First-principles data

HSE run on AgZn2AlO4 (I-42m, No. 121) finished: calculated widest gap near the Fermi level = 1.917 eV, calculated gap between filled and empty levels = 1.917 eV
PET-OMat-S (machine-learned potential) run on ordered LaNi2In0.5Ga1.5 (P-4m2, No. 115), neutral Ni on the Ga site (4-fold site), 30-atom cell, chemical potentials of the pure elements finished: defect formation energy = 1.00 eV
PET-OMAD-S (machine-learned potential) run on MgRh2Pt (P4/mmm, No. 123), neutral Rh vacancy, 32-atom cell, chemical potentials of the pure elements finished: defect formation energy = 1.29 eV
PBEsol+DMFT run on CoPd2 (C2/m) finished: largest lasting moment of a d shell in the paramagnet = 1.830 μB, largest instantaneous moment of a d shell = 1.986 μB